Calculated properties

transition-state theory on r2SCAN+rVV10 predicts that a single Ru adatom on W(110) with Pb in a quarter of its top layer (remark: not checked against measurements; the adatom is metastable, as it's lower once it enters or rearranges the surface; the added element's arrangement is assumed; the prefactor is assumed, and may be tenfold off) has an adatom-surface atom exchange rate per path at 25 °C of 2.1e-09 s⁻¹, an adatom-surface atom exchange rate per path at 100 °C of 3.3e-05 s⁻¹, an adatom-surface atom exchange rate per path at 250 °C of 1.9 s⁻¹ and an adatom-surface atom exchange rate per path at 400 °C of 860 s⁻¹. transition-state theory on RPBE with r2SCAN+rVV10's prefactor gives Ir/Cu(110) (single adatom, 3% biaxial compression) (remark: not checked against measurements; the adatom is metastable, as it's lower once it enters or rearranges the surface; the adatom is partly embedded, or the surface buckles under it; the prefactor is assumed, and may be tenfold off; only a scale, as the barrier is under 3 kT) an adatom-surface atom exchange rate per path at 25 °C of 1.5e+12 s⁻¹, an adatom-surface atom exchange rate per path at 100 °C of 1.9e+12 s⁻¹, an adatom-surface atom exchange rate per path at 250 °C of 2.5e+12 s⁻¹ and an adatom-surface atom exchange rate per path at 400 °C of 2.9e+12 s⁻¹. transition-state theory on RPBE with r2SCAN+rVV10's prefactor predicts that a single Ru adatom on the Mo(110) surface alloy with 25 at.% Si in the outermost layer (remark: not checked against measurements; the added element's arrangement is assumed; the prefactor is assumed, and may be tenfold off) has an adatom-surface atom exchange rate per path at 25 °C of 0.17 s⁻¹, an adatom-surface atom exchange rate per path at 100 °C of 79 s⁻¹, an adatom-surface atom exchange rate per path at 250 °C of 86000 s⁻¹ and an adatom-surface atom exchange rate per path at 400 °C of 4.2e+06 s⁻¹. transition-state theory on r2SCAN+rVV10 gives a single Cu adatom on one layer of pseudomorphic Cu on Ta(110) (remark: not checked against measurements; the search for paths was incomplete; the adatom is metastable, as it's lower once it enters or rearranges the surface; a saddle lies slightly off the traced path; the adatom is partly embedded, or the surface buckles under it; the added element's arrangement is assumed; the prefactor is assumed, and may be tenfold off; only a scale, as the barrier is under 3 kT) an adatom-surface atom exchange rate per path at 25 °C of 1.2e+12 s⁻¹, an adatom-surface atom exchange rate per path at 100 °C of 2e+12 s⁻¹, an adatom-surface atom exchange rate per path at 250 °C of 4.2e+12 s⁻¹ and an adatom-surface atom exchange rate per path at 400 °C of 6.7e+12 s⁻¹.